Computed values

alpha-alumina, N–C defect pair (N_{O}–C_{O}), charge 0, spin 1/2, about C1 symmetry, nucleus: Al with 5 O at 1.85 to 2.06 Å, 2.38 Å from the atom with the most spin; HSE06 hybrid DFT (remark: the isotropic part lacks core polarization); aluminum-27 A-tensor principal value closest to zero: 30.6 MHz; principal ²⁷Al hyperfine coupling of second-largest magnitude: 30.7 MHz; principal ²⁷Al hyperfine coupling of largest magnitude: 52.8 MHz
wurtzite AlN (P63mc), O on N's site, charge 0, spin 1/2, about Cs symmetry, nucleus: Al with 4 N at 1.87 to 1.90 Å, 3.12 Å from the atom with the most spin, mean of 2 alike; HSE06 hybrid DFT (remark: this charge is never the stable one; the isotropic part lacks core polarization); aluminum-27 A-tensor principal value closest to zero: 30.5 MHz; principal ²⁷Al hyperfine coupling of second-largest magnitude: 30.7 MHz; principal ²⁷Al hyperfine coupling of largest magnitude: 35.4 MHz
monoclinic hafnium oxide, N–Al defect pair (N_{O}–Al_{Hf}), charge -1, spin 1/2, on the O site with 3 Hf at a mean 2.08 Å, about C1 symmetry, nucleus: Al with 5 O at 1.85 to 2.12 Å and 1 N at 1.99 Å, part of the defect, 1.99 Å from the atom with the most spin; HSE06 hybrid DFT (remark: this charge is never the stable one; the isotropic part lacks core polarization); aluminum-27 A-tensor principal value closest to zero: -33.3 MHz; principal ²⁷Al hyperfine coupling of second-largest magnitude: -34.5 MHz; principal ²⁷Al hyperfine coupling of largest magnitude: -35.6 MHz
gallium nitride, N–Al defect pair (Nᵢ–Al_{Ga}), charge 0, spin 1/2, about C1 symmetry, nucleus: Al with 5 N at 1.85 to 2.15 Å, part of the defect, 1.85 Å from the atom with the most spin; HSE06 hybrid DFT (remark: the isotropic part lacks core polarization); aluminum-27 A-tensor principal value closest to zero: -5.15 MHz; principal ²⁷Al hyperfine coupling of second-largest magnitude: -11.4 MHz; principal ²⁷Al hyperfine coupling of largest magnitude: -12.3 MHz